DFT results

crystal; space group; system; theory; remark; result
gaseous SiF2(OEt); -; name: ethoxodifluorosilicon; ωB97X-D3(BJ); -; zero-point energy 2.103 eV
Heusler InNi2Ti; -; after r2SCAN structural relaxation; PBEsol + Boltzmann transport with a constant mean free path; "not checked against measurements; the lattice has imaginary phonons at 295 K in one or more functionals"; "transverse orbital magnetoresistance Δρ/ρ (averaged over three axes, with field times mean free path at 100 T nm) 1.4 %; transverse orbital magnetoresistance Δρ/ρ (averaged over three axes, with field times mean free path at 1000 T nm) 39 %; longitudinal orbital magnetoresistance Δρ/ρ (averaged over three axes, with field times mean free path at 100 T nm) 0.91 %; longitudinal orbital magnetoresistance Δρ/ρ (averaged over three axes, with field times mean free path at 1000 T nm) 14 %"
monoclinic (P21/c) Hf0.5Zr0.5O2 with La on 3.12% of the cation sites, Sc on 3.12% of the cation sites and compensating vacancies on 1.56% of the O sites; -; stress-free, one quasi-random Hf15Zr15LaScO63 cell; DFT-HSE06; not checked against measurements; "shortest edge of the pseudocubic cell 5.151 Å; middle edge of the pseudocubic cell 5.199 Å; longest edge of the pseudocubic cell 5.323 Å"
OZn; -; migration of the Ag interstitial, path: the lowest for long-range travel within one plane, charge +1; DFT-PBEsol; "a rival form or path lies close; not checked against measurements"; "migration volume (positive if pressure raises the barrier) 3.1 Å³; slope of the migration barrier with tensile biaxial strain in the (001) plane -34 meV/%; slope of the migration barrier with tensile strain under uniaxial stress along [100] -9 meV/%"
amorphous InGaZnO4; -; "In atom (bonded to 5 O; 2.71 Å from the defect) at an O vacancy holding two H (charge +2; as one H on metal and a hydroxyl; the missing O was bonded to 2 In, 1 Ga and 1 Zn; nearest metals Ga at 2.0 Å, In at 2.2 Å, Zn at 2.5 Å, In at 2.5 Å and Zn at 3.2 Å)"; DFT-r2SCAN; "not checked against measurements; a learned potential made the glass; without the cell's charged background, about 0.2 eV higher per unit of positive charge; with the core hole its sign may differ"; "initial-state In 1s binding-energy shift (relative to its element's mean in the defect-free film) 0.41 eV; initial-state In 1s binding-energy shift (relative to the same atom without the defect) 0.41 eV"
monoclinic Al7N8Sc; Cm; Ti at an interstitial site (Ti_i), alloy with an ordered atomic arrangement; DFT-HSE06; "a lower state may be missing; this method missed its lab check on levels"; "zero phonon line (electron capture at charge +3) 3.03 eV; relaxation energy (electron capture at charge +3) 0.80 eV; mean phonon energy (electron capture at charge +3) 82 meV; lower bound on the Huang Rhys factor (electron capture at charge +3) 9.7; classical barrier to nonradiative capture (electron capture at charge +3) 1.54 eV; emission peak if radiative (electron capture at charge +3) 2.23 eV"
amorphous Si3N4 with 4.3 NH2 and 4.3 NH per nm²; -; inhibitor layer of benzenethiol (bound by PhSH + NH2* → C6H5S* + NH3), 1.16 nm² cell; r2SCAN+rVV10; "this method missed its lab check on layers' densities and losses; one patch of a glass that a learned potential made; the slab has a lower form; this layer may not form"; saturation coverage (until sites run out or further molecules gain over 0.6 eV less than the first) 3.4 molecules per nm²
interstitial C near the interface of SiO2 on 4H-SiC(11-20); -; 0.8 Å into the amorphous SiO2 from interface 1, bonded to 1 C + 1 O at charge +2, bonded to 1 C + 1 O + 1 Si at charge 0; DFT-HSE06; "one site in one model; this method missed its lab check; includes rebonding"; mass-weighted displacement ΔQ between the charge states (+2/0) 5.9 amu^½ Å
Cl-terminated α-cristobalite SiO2(101) (4.9 Cl/nm²); -; butanethiol adsorbed, supercell area of 1.63 nm²; transition-state theory on HSE06-D3(BJ)//r2SCAN+rVV10; not checked against measurements; log10 of the rate constant of molecular desorption in s⁻¹ (150 °C) 12.5
[Hf(HPO4)(OH)2(H2O)3] in water; -; "pentagonal bipyramidal, singlet, ligand bound by 2 phosphoryl O, protonated at phosphoryl O; ligand, in any protonation state: phosphate"; B3LYP-D4/C-PCM with 12 explicit outer waters; -; "mean bond length from Hf to the ligand's phosphoryl O 2.202 Å; mean bond length from Hf to hydroxide 2.052 Å; mean bond length from Hf to water 2.269 Å; number of hydrogen bonds donated to the outer waters 8; number of hydrogen bonds accepted from the outer waters 6"
(100)-oriented CaO with a clean surface; -; "top Ca atom (originally bonded to 5 O) carrying 2 Me2amd (the surface has 2 H on its O atoms; Me2amd = N,N'-dimethylacetamidinate), cell area 1.37 nm²"; r2SCAN+rVV10; a state may be metastable; "Bader charge of the Ca atom 1.57 e; total Bader charge of the ligands -1.64 e; outward displacement of the Ca atom 0.52 Å; length of the Ca atom's shortest bond to the surface 2.29 Å; number of the Ca atom's remaining bonds to the surface 5"
fluorosilicate glass (SiOF) with 7% F (modelled as Si36F8O68); -; one Ar atom, at one cell's bottleneck, in a ring of 11 Si and 11 O atoms, centred 2.1 Å from the nearest atom of the undisturbed glass, closest contact Ar to O 2.78 Å, at the transition state; r2SCAN+rVV10; the glass is a bond-switching model; "harmonic wavenumber of the guest with the glass held still (highest mode) 210 cm-1; harmonic wavenumber of the guest with the glass held still (2nd highest mode) 110 cm-1"